DFT results

Q: What does HSE06 hybrid DFT give for the (100) surface of Ba2SrB2O6 (C2/m) (8.5 Å film)?
A: The surface energy γ is 0.77 J/m2.

Task: estimate the HSE06 hybrid DFT result for a (110)-oriented cubic TaW₂Mo surface (F4̄3m) (4.5 Å film) (remark: doubtful: it includes the strain energy of another functional's geometry).
Answer: surface energy γ 3.31 J/m2

Q: What does r2SCAN meta-GGA give for a (100)-oriented tetragonal IrAl₃ surface (P4₂/mnm) (6.5 Å film)?
A: The surface energy γ is 1.99 J/m2.

Q: What does DFT (PBEsol) give for a (001)-oriented tetragonal Sc₄O₅ surface (I4/m) (6.5 Å film)?
A: The surface energy γ is 1.01 J/m2.